DFT results

Re on W's site beside O on Se's site in free-standing monolayer 2H-WSe2 was studied in rev-vdW-DF2 (remark: a lower bound, as the guest's own compounds aren't counted; not checked against measurements), where its formation energy of the uncharged defect under tungsten-rich conditions, with rhenium from hexagonal close-packed rhenium and oxygen from O2 gas equals -0.85 eV and its formation energy of the uncharged defect under selenium-rich conditions, with rhenium from hexagonal close-packed rhenium and oxygen from O2 gas equals -1.59 eV.
O on B's site in free-standing monolayer h-BN was studied in r2SCAN+rVV10 (remark: the same atoms are lower as another defect; depends on the cell's size; a lower bound, as the guest's own compounds aren't counted; not checked against measurements), where its formation energy of the neutral defect under B-rich conditions, with μ_O referenced to O2 gas equals 7.75 eV and its formation energy of the neutral defect under N-rich conditions, with μ_O referenced to O2 gas equals 5.06 eV.
Within r2SCAN+rVV10, substitutional Nb on the Mo site in freestanding 2H-MoS2 monolayer (remark: not checked against measurements) is found to have an E_f (q = 0) relative to bcc Nb and bcc Mo of -0.38 eV.
S-for-Se substitution in a freestanding monolayer of InSe was studied in r2SCAN+rVV10 (remark: not checked against measurements), where its formation energy when neutral (from α-S and solid Se) equals -0.07 eV.
Within HSE, substitutional Al on the Mo site in freestanding 2H-MoSe2 monolayer (remark: a lower bound, as the guest's own compounds aren't counted; not checked against measurements) is found to have a formation energy in charge state 0, Mo-rich conditions, with Al in equilibrium with fcc Al of 2.87 eV and a formation energy in charge state 0, Se-rich conditions, with Al in equilibrium with fcc Al of 0.56 eV.
substitutional Re on the W site in freestanding 2H-WTe2 monolayer was studied in rev-vdW-DF2 (remark: not checked against measurements), where its neutral defect formation energy referenced to hcp Re and bcc W equals 0.96 eV.
Cl substituting for an inner N atom in freestanding single-layer MoSi2N4 was studied in rev-vdW-DF2 (remark: not checked against measurements), where its formation energy when neutral (from Cl2 gas and N2 gas) equals 3.40 eV.
Within rev-vdW-DF2, Mn on W's site beside an adatom of H in free-standing monolayer 2H-WS2 (remark: not checked against measurements) is found to have a formation energy when neutral (from α-Mn, H2 gas and bcc W) of 2.52 eV.
Within rev-vdW-DF2, an adatom of O on free-standing monolayer ZrNCl (β) (remark: the same atoms are lower as another defect; not checked against measurements) is found to have a formation enthalpy of the neutral defect with respect to O2(g) of 1.21 eV.
S adsorbed on free-standing single-layer GaS was studied in r2SCAN+rVV10 (remark: the same atoms are lower as another defect; not checked against measurements), where its neutral formation energy referenced to α-S equals 1.51 eV, its E_f (q = 0, Ga-rich) equals 2.97 eV and its E_f (q = 0, S-rich) equals 1.51 eV.
Se-substitutional F in freestanding ML 1T-PtSe2 was studied in rev-vdW-DF2 (remark: not checked against measurements), where its E^f[D^0] with F2 gas and solid Se as reservoirs equals -0.74 eV.
Within r2SCAN+rVV10, Sn-for-Ga substitution in a freestanding monolayer of GaSe (remark: a lower bound, as the guest's own compounds aren't counted; not checked against measurements) is found to have a formation energy of the neutral defect (Ga-rich, Sn from α-Sn) of 1.79 eV and a formation energy of the neutral defect (Se-rich, Sn from α-Sn) of 0.53 eV.